DFT results

the study of a defect (r2SCAN, along one configuration coordinate) run on Al7GaN8 (Cm, monoclinic), strontium substituting for gallium finished: FWHM of the defect emission band at 300 K = 0.58 eV, Huang-Rhys factor of the defect = 10.1
the study of a defect (r2SCAN, along one configuration coordinate) run on alpha-TeO2 (P41212), Zn on Te's site finished: FWHM of the defect emission band at 300 K = 0.65 eV, Huang-Rhys factor of the defect = 19.0
the study of a defect (r2SCAN+rVV10, along one configuration coordinate) run on Sc2GeSe4 (Fd-3m, cubic), vanadium substituting for scandium finished: FWHM of the defect emission band at 300 K = 0.17 eV
the study of a defect (r2SCAN, along one configuration coordinate) run on brownmillerite-type In2Sr2O5, nickel substituting for indium finished: FWHM of the defect emission band at 300 K = 0.52 eV, Huang-Rhys factor of the defect = 13.0
the study of a defect (r2SCAN, along one configuration coordinate) run on SnMg2GeP4 (I-4, tetragonal), titanium substituting for germanium finished: FWHM of the defect emission band at 300 K = 0.18 eV
the study of a defect (r2SCAN, along one configuration coordinate) run on HgCu2SiS4 (Pmn21, orthorhombic), palladium substituting for copper finished: FWHM of the defect emission band at 300 K = 0.23 eV, Huang-Rhys factor of the defect = 7.0
the study of a defect (r2SCAN+rVV10, along one configuration coordinate) run on MgCd3Te4 (P-43m), P on Te's site finished: FWHM of the defect emission band at 300 K = 0.29 eV, Huang-Rhys factor of the defect = 10.9
the study of a defect (r2SCAN+rVV10, along one configuration coordinate) run on MgZn4Te5 (P3m1), Ag on Mg's site finished: FWHM of the defect emission band at 300 K = 0.28 eV, Huang-Rhys factor of the defect = 8.4
the study of a defect (r2SCAN, along one configuration coordinate) run on Cd5OS4 (I-4m2, tetragonal), arsenic substituting for sulfur finished: FWHM of the defect emission band at 300 K = 0.32 eV, Huang-Rhys factor of the defect = 10.7
the study of a defect (r2SCAN, along one configuration coordinate) run on c-In2O3, manganese substituting for indium finished: FWHM of the defect emission band at 300 K = 0.59 eV, Huang-Rhys factor of the defect = 21.0
the study of a defect (r2SCAN+rVV10, along one configuration coordinate) run on NiAs-type MgTe, indium substituting for magnesium finished: FWHM of the defect emission band at 300 K = 0.28 eV, Huang-Rhys factor of the defect = 13.7
the study of a defect (r2SCAN, along one configuration coordinate) run on tetragonal BaO2 (I4/mmm), K on Ba's site finished: FWHM of the defect emission band at 300 K = 0.81 eV, Huang-Rhys factor of the defect = 14.2
the study of a defect (r2SCAN+rVV10, along one configuration coordinate) run on Cd4Se3S (Pmn21, orthorhombic), bismuth substituting for selenium finished: FWHM of the defect emission band at 300 K = 0.30 eV, Huang-Rhys factor of the defect = 19.0
the study of a defect (r2SCAN, along one configuration coordinate) run on B4 ZnO, nitrogen substituting for oxygen finished: FWHM of the defect emission band at 300 K = 0.38 eV, Huang-Rhys factor of the defect = 8.9
the study of a defect (r2SCAN+rVV10, along one configuration coordinate) run on SnCd2SiAs4 (I-4, tetragonal), silver substituting for cadmium finished: FWHM of the defect emission band at 300 K = 0.14 eV
the study of a defect (r2SCAN, along one configuration coordinate) run on Sc2O3 (R-3c, rhombohedral), chromium substituting for scandium finished: FWHM of the defect emission band at 300 K = 0.69 eV, Huang-Rhys factor of the defect = 13.6